Calculated properties

## α-cristobalite SiO2 (101) with silanol number α_OH = 4.9 nm⁻² (single silanols), F atom (in a molecule with no bond to the surface; bonded to C; one of 6 alike) of intact adsorbed hexafluoroacetylacetone (enol), coverage 0.61 per nm²
PBEsol ΔSCF on r2SCAN+rVV10 geometries results
remark: not checked against measurements
shift in fluorine 1s binding energy from that of fluorine bonded to carbon in Hhfac vapor at 1.35 Å from the neighboring heavy atom: 0.04 eV

## bare amorphous InGaZnO4 substrate, C atom (bonded to 3 H and C; C-C 1.53 Å; 0.6 Å above the adsorbate-free surface's top heavy atom) of intact adsorbed GaEt3, coverage 0.86 per nm²
r2SCAN on r2SCAN+rVV10 geometries results
remark: one small patch, and a learned potential made the glass; partly dissociated, with a bond stretched by over 18%; at best metastable, as a reacted form is lower
Bader effective charge of carbon in the ground state: -0.05 e
final-state partial charge on C from Bader analysis, including the charge of the core hole: -1.13 e
core-hole-induced increase in the adsorbate's Bader electron count (overestimates CT): 0.09